Calculated properties

| Crystal | Symmetry | Case | Theory | Remark | Result |
|---|---|---|---|---|---|
| trigonal Ca3Bi2Sc3Se4 | P-3m1 | gap: HSE06, wavelength: 248, period: 100, width: 30, height: 150 | Meep, on r2SCAN | - | WGP ER (λ = 248 nm) 32.7 dB; pass-axis transmittance of the wire grid at 248 nm 44 % |
| alpha-SnO | P4/nmm | gap: HSE06, wavelength: 248, period: 100, width: 30, height: 150 | an index that was given by hand | with an index that was given by hand | WGP ER (λ = 248 nm) 59.8 dB; pass-axis transmittance of the wire grid at 248 nm 41 %; refractive index n of the film at 248 nm 2.79; extinction coefficient κ of the film at a wavelength of 248 nm 1.63 |
| rhombohedral Sc5Ta2C4N3 | R-3m | - | Meep, on r2SCAN | - | WGP ER (λ = 248 nm) 48.9 dB; pass-axis transmittance of the wire grid at 248 nm 41 % |
| triclinic Cu4Si2SeS5 | P1 | - | Meep, on r2SCAN with the gap of HSE06 | a lower bound | WGP ER (λ = 248 nm) 66.1 dB |
| orthorhombic BaTiTa3Nb4O14 | Pmc21 | gap: HSE06, wavelength: 248, period: 100, width: 30, height: 150 | Meep, on r2SCAN with the gap of HSE06 | - | WGP ER (λ = 248 nm) 17.6 dB; pass-axis transmittance of the wire grid at 248 nm 56 % |
| hexagonal AgRhO2 | P63/mmc | - | Meep, on r2SCAN with the gap of HSE06 | - | WGP ER (λ = 248 nm) 41.7 dB; pass-axis transmittance of the wire grid at 248 nm 41 % |
| Li2Ba4SrGa2P4H2S2 | Pc | - | Meep, on r2SCAN with the gap of HSE06 | - | WGP ER (λ = 248 nm) 41.7 dB; pass-axis transmittance of the wire grid at 248 nm 43 % |
| monoclinic LiZr3TaN6 | C2 | gap: HSE06, wavelength: 248, period: 100, width: 30, height: 150 | Meep, on PBEsol with the gap of HSE06 | - | WGP ER (λ = 248 nm) 45.2 dB; pass-axis transmittance of the wire grid at 248 nm 40 % |
| tetragonal TiTa3W9Ru2 | I4mm | - | Meep, on r2SCAN | - | WGP ER (λ = 248 nm) 37.7 dB; pass-axis transmittance of the wire grid at 248 nm 45 % |
| orthorhombic Ba2BiAlTe3Se2 | Pnma | - | Meep, on r2SCAN with the gap of HSE06 | - | WGP ER (λ = 248 nm) 49.5 dB; pass-axis transmittance of the wire grid at 248 nm 41 % |
| rhombohedral La6BiO12 | R-3 | - | Meep, on r2SCAN | - | WGP ER (λ = 248 nm) 1.4 dB; pass-axis transmittance of the wire grid at 248 nm 95 % |
| tetragonal Ti2VO6 | P42/mnm | - | Meep, on r2SCAN+rVV10 with the gap of HSE06 | - | WGP ER (λ = 248 nm) 30.8 dB; pass-axis transmittance of the wire grid at 248 nm 32 % |
| PbO | P4/nmm | gap: HSE06, wavelength: 248, period: 100, width: 30, height: 225 | Meep, on r2SCAN with the gap of HSE06 | - | WGP ER (λ = 248 nm) 61.3 dB; pass-axis transmittance of the wire grid at 248 nm 25 % |
| La3RuON4 | P4/mbm | - | Meep, on r2SCAN+rVV10 | - | WGP ER (λ = 248 nm) 26.5 dB; pass-axis transmittance of the wire grid at 248 nm 48 % |
| trigonal Ta4C3Se2 | P-3m1 | - | Meep, on r2SCAN+D4 | - | WGP ER (λ = 248 nm) 41.3 dB; pass-axis transmittance of the wire grid at 248 nm 42 % |
| tetragonal Bi4WO8Te | P-42m | - | Meep, on r2SCAN with the gap of HSE06 | - | WGP ER (λ = 248 nm) 35.4 dB; pass-axis transmittance of the wire grid at 248 nm 44 % |